## Ti3Zr2Ge4 in P21/c
HISS results
computed VBM–CBM gap: 0.00 eV

## CoCrP(0 0 1) in Pnma, t_film = 6.6 Å
r2SCAN meta-GGA results
electronic density of states near the Fermi level (within about 0.2 eV): 0.646 states/eV per atom
degree of spin polarisation around E_F: -20.69 %
maximum site-projected spin moment: 3.582 μ_B

## 1T-TiTe2 in P-3m1, Pt substituting for Ti, 1 in 9
vdW-DF-cx results
electronic density of states near the Fermi level (within about 0.4 eV): 0.531 states/eV per atom

## YGaN2 in P3m1
r2SCAN meta-GGA results
atomic volume: 14.8 Å3/atom

## SnPdS in Pca21, neutral S on the Pd site (S(Pd)), periodic cell with 24 atoms
LC-ωPBE results
computed largest eigenvalue gap in the neighborhood of the Fermi level: 4.127 eV
computed occupied-unoccupied gap: 4.127 eV

## SrSiAs2, film, in (110) orientation,, roughly 10 angstroms thick, using the ordered phase's crystallographic axes, outermost arsenic atoms replaced by phosphorus
DFT (PBEsol) results
computed VBM–CBM gap: 1.13 eV

## Rb2Cs3I5(1 0 0) in C2/m, t_film = 22.9 Å
HSE06 hybrid DFT results
average nearest-neighbor distance: 3.702 Å
film thickness t from the outermost nuclear positions: 21.58 Å
shortest nearest-neighbor distance: 3.492 Å

## Sn3Pt2Sc3 in P-62m
SOGGA results
remark: doubtful: it includes the strain energy of another functional's geometry
ΔE_f: -0.96 eV/atom

## Rh6LaSi3Sb in P-6m2, Al-for-Si substitution (Al(Si)), 1 of 9 replaced
r2SCAN meta-GGA results
electronic density of states near the Fermi level (within about 0.4 eV): 0.389 states/eV per atom

## TaIrSi in Pnma, (110) surface, 6.5 Å film
HSE06 hybrid DFT results
computed VBM–CBM gap: 0.00 eV

## K3In2Br5 in I4/mmm, neutral K vacancy (site 1 of 2), 30-atom cell
HSE06 hybrid DFT results
computed largest eigenvalue gap in the neighborhood of the Fermi level: 2.199 eV
computed occupied-unoccupied gap: 0.000 eV

## TaZr3Hf3N8 in R-3m, neutral Ta on the Zr site (Ta(Zr)), periodic cell with 30 atoms
r2SCAN+SOC results
electronic density of states near the Fermi level (within about 0.4 eV): 0.300 states/eV per atom